MgZn2Se3 (space group Cmc2_1)
functional: r²SCAN+D3(BJ)
remark: doubtful: it includes the strain energy of another functional's geometry
ΔH_f: -1.03 eV atom⁻¹

Sn2Pb3Se2Te3 (space group R3m)
functional: AM05
remark: doubtful: it includes the strain energy of another functional's geometry
ΔH_f: -0.39 eV atom⁻¹

AlB4N3P2 (space group R3m)
functional: PET-OMAD-S (machine-learned potential)
ΔH_f: -0.60 eV atom⁻¹

AgNi2Cu3 (space group P6/mmm)
functional: r²SCAN
ΔH_f: 0.23 eV atom⁻¹

Rb2PN5 (space group Fmmm)
functional: r²SCAN
ΔH_f: -0.07 eV atom⁻¹

BeCdSn2Sb2As2 (space group Fmm2)
functional: r²SCAN
ΔH_f: -0.11 eV atom⁻¹

HfPtPd2 (space group I4/mmm)
functional: GGA-PBEsol
ΔH_f: -0.89 eV atom⁻¹

ScCuSeTe (space group R-3m)
functional: LDA
remark: doubtful: it includes the strain energy of another functional's geometry
ΔH_f: -0.88 eV atom⁻¹

SrZnPdGe2 (space group I-4m2)
functional: r²SCAN+SOC
ΔH_f: -0.60 eV atom⁻¹

Cu2GeS2Te (space group Imm2)
functional: HSE
ΔH_f: -0.35 eV atom⁻¹

Au3Zn2Al (space group Cmmm)
functional: r²SCAN
ΔH_f: -0.25 eV atom⁻¹

KBrF6 (space group R-3)
functional: rMS-RPBEl
remark: doubtful
ΔH_f: -1.34 eV atom⁻¹